[PBE0] Ag₃InGa₂S₆ [C2/m] (remark: doubtful: it includes the strain energy of another functional's geometry): energy of mixing ΔE_mix (reference states: AgGaS₂ and AgInS₂, both in space group R-3m) = 8.173 meV/atom
[PBE0] Ag₃In₂GaS₆ [C2/m] (remark: doubtful: it includes the strain energy of another functional's geometry): energy of mixing ΔE_mix (reference states: AgGaS₂ and AgInS₂, both in space group R-3m) = 8.262 meV/atom